{"formula": "MgScIrSn", "sg": "F-43m, cubic", "xc": "DFT (PBEsol)", "elastic stiffness c44 [GPa]": 92.01, "VRH Poisson's ratio": 0.362}
{"formula": "In4Al2PSb5", "sg": "P3m1, trigonal", "xc": "DFT (PBEsol)", "elastic stiffness c44 [GPa]": 18.92, "VRH Poisson's ratio": 0.297, "empirical Vickers hardness estimate [GPa]": 3.385, "longitudinal sound speed in the polycrystalline material [km/s]": 3.894, "aggregate shear-wave velocity V_S [km/s]": 2.091, "Debye temperature Θ_D from the average sound velocity [K]": 221.0}